Calculated properties

Q: What does r2SCAN+rVV10 give for the band of the Si-I stretch of I bonded to Si (mixed with the skeletal bend at SiH2 bonded to I and N; one mode per cell) at the reacting site after the step N-H* + SiH2I2 → N-SiH2I* + HI on (0001) face of beta-Si₃N₄ carrying 6.0 NH₂ sites and 6.0 NH sites per nm² (lateral cell size 1.5 nm²) (remark: the product may have lower forms)?
A: The mean length of the bonds involved in the stretch is 2.495 Å and the Cartesian interatomic force constant along the bond is 7.2 eV/Å².

Q: What does DFT-r2SCAN give for (111) cleavage with Ga replacing Si atoms at the fracture plane in Si (Fd3̄m) (Ga coverage 1.95 atoms nm⁻² or 1 per 4 primitive 1×1 cells, no net cell charge, cleavage through a 2.36 Å interlayer gap)?
A: The cohesive stress at a rigid separation of 0.25 Å is 16.3 GPa, the cohesive stress at a rigid separation of 0.45 Å is 20.5 GPa, the cohesive stress at a rigid separation of 0.6 Å is 21.1 GPa, the cohesive stress at a rigid separation of 0.65 Å is 21.1 GPa, the cohesive stress at a rigid separation of 0.9 Å is 19.4 GPa and the cohesive stress at a rigid separation of 1.4 Å is 13.8 GPa.

Q: What does optB88-vdW//rev-vdW-DF2 give for AlFI3 adsorbed on Al-terminated Al3Ti(110) (remark: the same calculation in rev-vdW-DF2 missed its lab check)?
A: The formation energy referenced to solid Al and gas-phase HF, HI and H₂ is -6.60 eV.

Q: What does DD-PBE0 give for interstitial O₂ in an amorphous In–Ga–Zn oxide with atomic ratio In:Ga:Zn = 5:1:3 (remark: a learned potential made the glass; not checked against measurements, and a related check on crystals missed; the sites that gave a value needn't be typical)?
A: The standard deviation over sites beside voids of the effective correlation energy U is 0.24 eV.

Task: estimate the ωB97X-D3(BJ) result for the product complex of the gas-phase protolysis Rh(C2H4)2(acac) + CH3OH → Rh(C2H4)2(CH3O) + Hacac (singlet; Hacac: acetylacetone (enol), acac: acetylacetonate).
Answer: entropy with respect to the infinitely separated reactants (298 K, 1 bar) -154.5 J/(mol K) and Hirshfeld partial charge summed over the first reactant's atoms 0.19 e

Q: What does transition-state theory on HSE06-D3(BJ)//r2SCAN+rVV10 with a ωB97M-V cluster correction give for the etch step (*CH2)(*O)2SiF + HCl(g) → (*CH2)(*O)SiClF + *OH (HCl breaking the Si-O back bond; CH2 in place of one of the site's O neighbours) on α-cristobalite SiO2(101) with 4.9 single silanols per nm² (1.63 nm² cell) (remark: r2SCAN+rVV10 missed its lab check on barriers)?
A: The log10 of the reaction rate per free site in s⁻¹ from the gas phase at 1 Torr and 25 °C is -19.5, the log10 of the reaction rate per free site in s⁻¹ from the gas phase at 1 Torr and 250 °C is -10.2, the log10 of the reaction rate per free site in s⁻¹ from the gas phase at 1 Torr and 600 °C is -5.1, the common logarithm of the rate coefficient in s⁻¹ for crossing the barrier from the adsorbed state at 25 °C is -15.1, the common logarithm of the rate coefficient in s⁻¹ for crossing the barrier from the adsorbed state at 250 °C is -3.4 and the common logarithm of the rate coefficient in s⁻¹ for crossing the barrier from the adsorbed state at 600 °C is 2.8.

Q: What does DFT-HSE06 give for a hydrogen interstitial defect in baddeleyite (ZrO₂) (charge 0, spin 1/2, about C1 symmetry, nucleus: H with 1 O at 0.98 Å and 1 Zr at 2.36 Å, part of the defect, 2.36 Å from the atom with the most spin) (remark: this charge is never the stable one)?
A: The isotropic hyperfine constant a of the ¹H nucleus is 6.27 MHz, the ¹H dipolar hyperfine coupling T (A∥ = a_iso + 2T) is 2.46 MHz, the site spin magnetisation (Voronoi-cell integration) is 0.011 electrons and the l = 0 projected spin population in the atom's PAW sphere is 0.001 electrons.

Task: estimate the ωB97M-V//r2SCAN+rVV10 result for NF3 adsorbed on Ge(100)-(2×1), with one Cl on each dimer atom (coverage 0.78 per nm², reacted: split into NF2 (on Ge) and F (on Ge), 1 F-N bond opened) (remark: not checked against measurements; other products may be lower).
Answer: reaction energy for chemisorption from the gas, with reaction at the surface (negative = exothermic) -1.43 eV

Q: What does DFT-HSE06 give for Pd_S defect in a free-standing 1T-SnS₂ monolayer (remark: such sites, shapes and spins missed their lab check)?
A: The total magnetic moment (spin only) in charge state +2 is 0.0 μ_B, the shortest Pd–S bond length, charge state +2 is 2.50 Å, the net Bader charge of Pd in the +2 charge state is 0.04 e, the total magnetic moment (spin only) in charge state +1 is 1 μ_B, the shortest Pd–Sn bond length, charge state +1 is 2.68 Å and the net Bader charge of Pd in the +1 charge state is -0.21 e.

Q: What does r2SCAN+rVV10//rev-vdW-DF2 give for the CH₂CC(O)CCHCHC* + O* → CHCC(O)CCHCHC* + OH* step on the (111) surface of Ir (remark: not checked against measurements)?
A: The ΔE of reaction with adsorbates at infinite separation is 0.01 eV.

Task: estimate the LC-ωPBE-D3(BJ)/SMD//B3LYP-D4 result for the aqueous cleavage of the Ge-Ge bond of Ge(GeH3)(OH)2-GeH3 (a cluster model of germanium) by two HF (1 mol dm⁻³ preassociated etchant, 3 further water molecules treated explicitly, direct adduct-free route, not the lowest-lying one located) (remark: this method missed its lab check; ωB97M-V's barriers for Ge and SiGe are far above those from measured etch rates).
Answer: ΔG‡ at 25 °C (maximum rise in G from the reactants or any prior minimum) 166.3 kJ mol⁻¹

Q: What does HSE06 on r2SCAN geometries give for a Ga atom (bonded to 5 O; to 4 O without the defect; 2.42 Å from the defect) at interstitial H (charge -1; as a hydroxyl; nearest metals Zn at 2.4 Å, Ga at 2.4 Å, Zn at 2.6 Å, Ga at 2.9 Å and Zn at 3.2 Å) in amorphous In-Ga-Zn oxide (In:Ga:Zn = 1:3:6) (remark: such values missed their lab check; a learned potential made the glass; it may ionize in a larger cell; metals trap two of the electrons, and in HSE06 such forms are almost never as stable as charge +1)?
A: The quadrupole interaction constant C_Q of the ⁷¹Ga nucleus is 20.6 MHz.

Task: estimate the ωB97X-D3(BJ) result for gaseous MnO(OH)2⁺ (triplet, cation of: dihydroxooxomanganese) (remark: a ground state's spin is unsure).
Answer: distance from the Mn centre to the nearest ligand O atom 1.514 Å, longest Mn–O distance from the central atom to a ligand 1.680 Å, smallest O–Mn–O valence angle 113 deg and largest oxygen–manganese–oxygen bond angle 122 deg

Q: What does ωB97X-D3(BJ) give for the gas-phase ligand exchange BCl3 + BH3 → BHCl2 + BH2Cl?
A: The relative entropy ΔS of the singlet TS in step 1 of 2 at 298 K and 1 bar (separated reactants as zero) is -131.5 J/(mol K) and the ZPE correction to the TS enthalpy relative to the isolated reactants (singlet surface, step 1 of 2) is 9.2 kJ mol⁻¹.

Task: estimate the ωB97M-V//ωB97X-D3(BJ) result for the reactant complex of the gas-phase oxidative addition RhCp(CO) + SiH2Cl2 → RhH(SiHCl2)Cp(CO) (singlet) (remark: not checked against measurements).
Answer: relative enthalpy ΔH at 298 K (isolated reactants taken as zero) -83.7 kJ mol⁻¹

Task: estimate the DFT-PBEsol result for the band of the bend of OH bonded to two Hf (the highest in wavenumber of 4 such; one mode per cell) at the reacting site before the step (O)2HfCl2* + H2O → (O)2HfCl(OH)* + HCl (earlier: HfCl4 binds at O-H and loses Cl as HCl, then the grafted group loses Cl as HCl to another O-H) on hydroxylated monoclinic HfO2(-111), with 2.3 terminal OH and 2.3 bridging OH per nm² (1.3 nm² cell) (remark: not checked against measurements; rough, from few k-points).
Answer: infrared band strength per cell, summed over the two in-plane axes 91 km/mol

Q: What does r2SCAN+rVV10 give for V_O near the Si₄O₅N₂/Si(001) interface (0.3 Å into the amorphous Si4O5N2 from interface 1, total charge 0, reaction: Si-Si + H2 → Si-H + H-Si) (remark: one path at one site in one model; not checked against measurements)?
A: The barrier for the forward reaction is 1.40 eV, the reverse reaction barrier is 2.18 eV and the energy of reaction (final minus initial state) is -0.78 eV.

Q: What does harmonic transition-state theory on RPBE//rev-vdW-DF2 give for SiHCl₂* → SiCl₂* + H* on Rh(111) (remark: the saddle is mainly another motion than the bond's breaking)?
A: The 200 °C forward rate constant, log10(k/s⁻¹) is 12.3, the 300 °C forward rate constant, log10(k/s⁻¹) is 12.4, the 400 °C forward rate constant, log10(k/s⁻¹) is 12.5 and the log10 kb (s⁻¹ per site, unit coverages) at 300 °C is 4.1.

Task: estimate the rev-vdW-DF2 result for the reaction Ti(N(CH3)2)2N* + H* → Ti(N(CH3)2)N* + HN(CH3)2* on N/Ti-terminated TiN(100) (remark: the saddle is only one stage's, and another may be higher; DFT didn't follow the whole path).
Answer: dTS(Ti-N), breaking bond 3.80 Å, forming N-H bond distance at the TS 1.02 Å, rigid-slab imaginary frequency at the first-order saddle point, given as a positive number 73 cm⁻¹, q_ads(TS), net Bader charge -0.31 e and zero-point energy correction to the forward activation energy 0.13 eV

Q: What does PBE0-D3(BJ)//ωB97X-D3(BJ) give for the gas-phase ion-pair formation e⁻ + AlH(NHtBu) → Al(NHtBu)⁺ + H⁻ + e⁻ (remark: not checked against measurements)?
A: The 0 K thermochemical limit for the reaction is 8.88 eV.

Task: estimate the ωB97M-V//ωB97X-D3(BJ) result for the gas-phase dissociation GaMe2(O2CH)⁺ → GaMe(O2CH)⁺ + CH3 (remark: not checked against measurements).
Answer: ΔE_diss(0 K) 0.76 eV

Task: estimate the DFT (LDA) result for rock-salt Al₀.₇₅Sc₀.₂₅N doped with 8.33 at.% Ga (cation basis) (unstressed, disorder represented by a single Al₃₂Sc₁₂Ga₄N₄₈ quasirandom cell) (remark: the same calculation in r2SCAN+rVV10 missed its lab check).
Answer: relative energy with respect to the wurtzite phase 104.4 meV per formula unit

Task: estimate the rev-vdW-DF2 on r2SCAN+rVV10 geometries result for one HF molecule in hydrogenated amorphous silicon, with 10% H (modelled as H12Si108) (at one cell's lowest site, centred 2.64 Å from the nearest atom of the undisturbed glass, closest contact H to Si 2.40 Å) (remark: not checked against measurements; a learned potential made the glass; for the intact gas, which may also react with the glass).
Answer: incorporation energy E_inc (free-gas reference, negative means bound) -0.38 eV

Q: What does ωB97X-D3(BJ) give for gaseous GeMe3F⁺ (doublet, cation of: fluorotrimethylgermane)?
A: The distance from the Ge centre to the nearest ligand C atom is 1.910 Å, the longest Ge–C distance from the central atom to a ligand is 2.289 Å, the Ge–F distance is 1.712 Å, the smallest C–Ge–C valence angle is 101 deg, the largest carbon–germanium–carbon bond angle is 130 deg and the smallest angle subtended at germanium by its carbon and fluorine neighbours is 94 deg.

Task: estimate the DFT-r2SCAN result for an O atom (bonded to 1 In and 2 Ga at 1.85 to 2.20 Å) in InGaZnO₄ in a low-density amorphous state at 5.53 g/cm³ (quenched structure 3, no defects) (remark: such values missed their lab check; a learned potential made the glass).
Answer: ¹⁷O quadrupole coupling constant (C_Q) 5.52 MHz and electric-field-gradient (EFG) asymmetry η 0.31

Task: estimate the PBEsol ΔSCF on r2SCAN geometries result for an Al atom (bonded to 5 O at 1.80 to 1.91 Å; 3.9 Å into the amorphous Al2O3 from the electrode's outer plane) in a stack of Ru(0001)/a-Al₂O₃/Ru(0001) (remark: atoms' shifts narrowly missed their lab check; one small model of the interface; the stack has a lower, rebuilt form; the oxide's binding energies are probably too high).
Answer: BE(Al 2p) from the Fermi level after calibration against a single measured line 74.44 eV

Task: estimate the optB88-vdW//r2SCAN+rVV10 result for the reaction O-H* + Hf(MeCp)2Me2 → O-Hf(MeCp)Me2* + MeCpH (Hf(MeCp)2Me2 = dimethylbis(methylcyclopentadienyl)hafnium) on a-Al₂O₃ with a surface OH coverage of 7.2 per nm² (lateral cell area: 2.22 nm²) (remark: not checked against measurements; one patch of a glass that a learned potential made; the slab has a lower form).
Answer: adsorbed-product state energy with respect to the isolated reactants -1.28 eV, ΔE, separated reactants → separated products -0.52 eV and by-product desorption energy 0.77 eV

Q: What does DFT-PBEsol give for wurtzite AlN with Er on 8.33% of the cation sites (stress-free, one quasi-random Al44Er4N48 cell)?
A: The open-circuit longitudinal sound velocity along the c axis is 9.16 km/s.

Task: estimate the rev-vdW-DF2 result for the surface reaction cyclo[SiSiSi](ads) → SiSiSi(ads) on Ru(0001) (remark: not checked against measurements; an adsorbate's atoms are at most weakly bonded to each other).
Answer: ΔE of reaction with adsorbates at infinite separation 0.20 eV

Q: What does ωB97M-V//ωB97X-D3(BJ) give for gaseous AlMe2(NHMe2) (name: (dimethylamine)dimethylaluminium) (remark: not checked against measurements)?
A: The first adiabatic ionization energy is 4.54 eV.

Q: What does DFT-r2SCAN give for the Σ3 (110) twist grain boundary in rock-salt TiC (remark: not checked against measurements)?
A: The grain boundary energy per unit area is 2.866 J m-2 and the excess volume per area, ΔV/A is 0.15 Å.

Q: What does DFT-PBEsol give for manganese substituting for copper at the metastable Σ5 (310)[001] symmetric tilt GB in θ-CuAl₂ (1 solute atom per 0.91 nm²) (remark: not checked against measurements)?
A: The ΔE_seg for the lowest-energy segregation site, bulk CuAl₂ substitutional reference (negative = attractive) is -0.05 eV.